DFT results

NaMgP [P4/nmm] by HSE06 => calculated energy gap 2.5 eV